First-principles data

gas-phase dissociative electron attachment e⁻ + n-Si4H10 → Si2H5⁻ + Si2H5, parent molecule: tetrasilane; PBE0-D3(BJ)//ωB97X-D3(BJ) (remark: not checked against measurements); 0 K thermochemical threshold energy: 1.34 eV
gas-phase ion-pair formation e⁻ + Nb(NtBu)(OH)2 → Nb(OH)2⁻ + NtBu⁺ (rearranged) + e⁻; PBE0-D3(BJ)//ωB97X-D3(BJ) (remark: not checked against measurements); 0 K thermochemical threshold energy: 10.66 eV